{"compound": "a free-standing (010) film of 10 cation layers cut from β (C2/m) Ga2O3", "system": "indexed on a 12.2 × 3.0 × 5.8 Å cell, with 3 HF taken up on each face per 69 Å² cell", "method": "r²SCAN+rVV10", "remark": "not checked against measurements", "eff. coordination no., cation layer 1 from the surface, avg. of both faces": 4.1, "eff. coordination no., cation layer 2 from the surface, avg. of both faces": 4.9, "eff. coordination no., cation layer 3 from the surface, avg. of both faces": 4.9, "eff. coordination no., cation layer 4 from the surface, avg. of both faces": 4.9, "eff. coordination no., cation layer 5 from the surface, avg. of both faces": 4.9}
{"compound": "Y,Ge-codoped polar orthorhombic (Pca2_1) Hf₀.₅Zr₀.₅O₂ with Y on 12.5% and Ge on 6.25% of the cation sites and compensating vacancies on 3.12% of the O sites", "system": "stress-free, one quasi-random Hf13Zr13Y4Ge2O62 cell, single domain, axis 1 the long one and 3 along the polarization as counted from fluorite", "method": "GGA-PBEsol", "remark": "not checked against measurements", "piezoelectric charge coefficient (d31) [pm/V]": -0.2, "piezoelectric charge coefficient (d32) [pm/V]": -1.6, "piezoelectric charge coefficient (d15) [pm/V]": 1.3, "piezoelectric charge coefficient (d24) [pm/V]": 13.5}
{"compound": "polar orthorhombic (Pca21) Hf0.5Zr0.5O2 with La on 12.5% of the cation sites and Nb on 12.5% of the cation sites", "system": "stress-free, one quasi-random Hf12Zr12La4Nb4O64 cell, single domain, axis 1 the long one and 3 along the polarization as counted from fluorite", "method": "r²SCAN+rVV10", "remark": "not checked against measurements; linear only in small strains", "thin-film piezoelectric coefficient d33,f along c, substrate-clamped [pm/V]": -13.90}
{"compound": "P adatom on Co(0001)", "method": "rev-vdW-DF2", "minimum adsorbate–surface P–Co distance [Å]": 2.17}